According to r2SCAN+U, LiMg2AlV4O8 (space group C222) (remark: or more) has a hole mass in the heaviest direction of 50 mₑ.